substrate-free ZrO$_2$ film 6 cation layers thick, cut parallel to the ($\bar{1}$11) plane of the monoclinic P21/c crystal, 2 H$_2$O adsorbed per face, 2 Gd for Zr and 1 O vacancy per 44 Å² cell, dopants in the outermost cation layer by PBEsol on r2SCAN+rVV10 geometries (remark: not checked against measurements) => solution energy (taking up bixbyite Gd2O3 and giving off monoclinic ZrO2) -0.221 eV per Gd
unsupported ultrathin film of rutile-phase TiO$_2$ (P42/mnm) consisting of 6 cation planes parallel to (110), 2×1 cell, bare, 2 Gd on Ti sites and 1 O vacancy per 38 Å² cell, dopants in the outermost cation layer by r2SCAN on r2SCAN+rVV10 geometries (remark: not checked against measurements; includes a lasting rearrangement of the host) => solution energy (taking up bixbyite Gd2O3 and giving off rutile TiO2) 0.338 eV per Gd, change on doping in the vacuum-level step (face near the dopants minus far face) -0.49 eV
a free-standing (001) film of 6 cation layers cut from antipolar orthorhombic (Pbca) HfO2, indexed on a 10.0 × 5.2 × 5.0 Å cell, bare, doped with 2 Gd for Hf and 1 O vacancy per 52 Å² cell, dopants in the outermost cation layer by r2SCAN on r2SCAN+rVV10 geometries (remark: not checked against measurements) => solution energy (taking up bixbyite Gd2O3 and giving off monoclinic HfO2) -0.287 eV per Gd, change on doping in the vacuum-level step (face near the dopants minus far face) -1.78 eV